Computed values

| Compound | Symmetry | Theory | Remark | Onset of direct absorption at 1 per μm [eV] | Theoretical onset above band gap [eV] | Onset of direct absorption at 10 per μm [eV] | Direct absorption at 589 nm [per μm] | Efficiency of an ideal solar cell 0.5 μm thick by direct absorption [%] |
|---|---|---|---|---|---|---|---|---|
| FeVAsO6 | No. 102 | r2SCAN+U shifted to the HSE06 gap | - | 3.08 | 0.12 | 3.52 | 0.00 | 3.7 |
| C6H20N4Si | No. 2 | r2SCAN+rVV10 shifted to the HSE06 gap | - | 5.61 | 0.48 | 6.75 | 0.00 | 0.0 |
| RbH2PO4·H2O | No. 14 | r2SCAN shifted to the HSE06 gap | - | 7.89 | 0.71 | 8.93 | 0.00 | 0.0 |
| Pm(SO4)F | No. 62 | r2SCAN shifted to the HSE06 gap | 4f levels left out | 7.88 | 0.05 | 8.12 | 0.00 | 0.0 |
| NaGd2RuO6 | No. 14 | r2SCAN shifted to the HSE06 gap | - | 2.86 | 0.11 | 3.21 | 0.00 | 6.0 |
| Li2LaGdF8 | No. 82 | r2SCAN shifted to the HSE06 gap | - | 9.89 | 0.01 | 10.59 | 0.00 | 0.0 |
| alumohydrocalcite (CaAl2(CO3)2(OH)4·4H2O) | - | r2SCAN+rVV10 shifted to the HSE06 gap | - | 7.92 | 0.66 | 8.57 | 0.00 | 0.0 |
| RbNa2AsS4 | No. 121 | r2SCAN+rVV10 shifted to the HSE06 gap | - | 3.83 | 0.62 | 4.34 | 0.00 | 0.6 |
| FrAtCl2 | No. 166 | r2SCAN+rVV10 shifted to the HSE06 gap | - | 3.44 | 0.42 | 5.23 | 0.00 | 1.3 |
| KCeHg2Br8 | No. 2 | r2SCAN+rVV10 shifted to the HSE06 gap | - | 5.03 | 1.91 | 5.42 | 0.00 | 0.4 |
| Cs3RbMg2Br8 | No. 164 | r2SCAN+rVV10 shifted to the HSE06 gap | - | 5.42 | 0.07 | 6.56 | 0.00 | 0.0 |
| Na3Sr2PaO6 | No. 12 | r2SCAN shifted to the HSE06 gap | - | 5.44 | 0.09 | 6.36 | 0.00 | 0.0 |